Simulation summary

a-In–Ga–Zn–O with cation ratio In:Ga:Zn = 2:2:1, H atom (neighbours In at 1.98 Å (which has 4 O), Ga at 2.11 Å (4 O), In at 2.17 Å (6 O); nearest O at 2.36 and 2.41 Å) at interstitial H (charge -1; as H on metal; nearest metals In at 2.0 Å, Ga at 2.1 Å, In at 2.2 Å, Ga at 2.6 Å and Ga at 3.0 Å)
functional: r2SCAN
remark: such values missed their lab check, which had only other elements; a learned potential made the glass; usually not the lowest form at this charge; the sign means little, as η is near 1
²H NMR quadrupolar coupling parameter C_Q: 0.014 MHz
η_Q: 0.91

amorphous In-Zn oxide (In:Zn = 1:3), H atom (neighbours Zn at 1.71 Å (which has 3 O), Zn at 1.72 Å (3 O); nearest O at 2.79 and 2.88 Å) at an O vacancy holding one H (charge -1; as H on metal; the missing O was bonded to 1 In and 3 Zn; nearest metals Zn at 2.0 Å, Zn at 2.1 Å, Zn at 2.4 Å, In at 2.5 Å and Zn at 3.1 Å)
functional: LAK on r²SCAN geometries
remark: such values missed their lab check, which had only other elements; a learned potential made the glass; it may ionize in a larger cell; metals trap two of the electrons, and in HSE06 such forms are almost never as stable as charge +1; includes a lasting rearrangement of the glass
²H NMR quadrupolar coupling parameter C_Q: 0.042 MHz
η_Q: 0.77

amorphous In-Ga-Zn oxide (In:Ga:Zn = 4:2:3), H atom (of a hydroxyl; nearest O at 0.995 and 1.82 Å; its O has In at 2.23 Å (which has 5 O), In at 2.26 Å (6 O), In at 2.31 Å (5 O)) at interstitial H (charge +1; as a hydroxyl; nearest metals In at 2.6 Å, In at 2.6 Å, In at 2.7 Å, Ga at 2.8 Å and In at 3.0 Å)
functional: LAK on r²SCAN geometries
remark: such values missed their lab check, which had only other elements; a learned potential made the glass
²H NMR quadrupolar coupling parameter C_Q: 0.206 MHz
η_Q: 0.06

amorphous InGaZnO4 generated with a cooling rate of 270 K/ps, H atom (neighbours Zn at 1.71 Å (which has 3 O), In at 1.80 Å (5 O); nearest O at 2.66 and 2.69 Å) at interstitial H (charge -1; as H on metal; nearest metals Zn at 1.7 Å, In at 1.8 Å, Zn at 2.9 Å, Ga at 3.2 Å and In at 3.4 Å)
functional: LAK on r²SCAN geometries
remark: such values missed their lab check, which had only other elements; a learned potential made the glass; usually not the lowest form at this charge; includes a lasting rearrangement of the glass
²H NMR quadrupolar coupling parameter C_Q: 0.091 MHz
η_Q: 0.01

Ga2O3 with an amorphous structure, H atom (neighbours Ga at 1.71 Å (which has 4 O), Ga at 1.77 Å (4 O); nearest O at 2.65 and 2.66 Å) at an O vacancy holding one H (charge +1; as H on metal; the missing O was bonded to 3 Ga; nearest metals Ga at 1.7 Å, Ga at 1.9 Å, Ga at 2.5 Å, Ga at 3.1 Å and Ga at 3.5 Å)
functional: LAK on r²SCAN geometries
remark: such values missed their lab check, which had only other elements; a learned potential made the glass
²H NMR quadrupolar coupling parameter C_Q: 0.065 MHz
η_Q: 0.38

a-InGaO (In:Ga = 3:1), H atom (neighbours Ga at 1.76 Å (which has 4 O), In at 1.86 Å (4 O); nearest O at 2.58 and 2.61 Å) at an O vacancy holding one H (charge +1; as H on metal; the missing O was bonded to 1 In and 2 Ga; nearest metals Ga at 2.1 Å, In at 2.3 Å, Ga at 2.7 Å, Ga at 3.3 Å and In at 3.5 Å)
functional: LAK on r²SCAN geometries
remark: such values missed their lab check, which had only other elements; a learned potential made the glass
²H NMR quadrupolar coupling parameter C_Q: 0.047 MHz
η_Q: 0.81

amorphous In-Ga-Zn oxide (In:Ga:Zn = 2:1:2), H atom (neighbours Zn at 1.67 Å (which has 3 O), Zn at 1.71 Å (3 O); nearest O at 2.78 and 2.84 Å) at an O vacancy holding one H (charge +1; as H on metal; the missing O was bonded to 1 In, 1 Ga and 2 Zn; nearest metals Zn at 2.0 Å, Zn at 2.0 Å, Ga at 2.2 Å, In at 2.9 Å and Zn at 3.1 Å)
functional: r2SCAN
remark: such values missed their lab check, which had only other elements; a learned potential made the glass; includes a lasting rearrangement of the glass; the sign means little, as η is near 1
²H NMR quadrupolar coupling parameter C_Q: 0.044 MHz
η_Q: 0.96

a-In–Ga–Zn–O with cation ratio In:Ga:Zn = 2:1:1, H atom (neighbours In at 1.88 Å (which has 5 O), In at 1.93 Å (4 O); nearest O at 2.52 and 2.66 Å) at interstitial H (charge -1; as H on metal; nearest metals In at 1.9 Å, In at 1.9 Å, In at 2.9 Å, Zn at 3.3 Å and Ga at 3.4 Å)
functional: r2SCAN
remark: such values missed their lab check, which had only other elements; a learned potential made the glass; usually not the lowest form at this charge
²H NMR quadrupolar coupling parameter C_Q: 0.069 MHz
η_Q: 0.09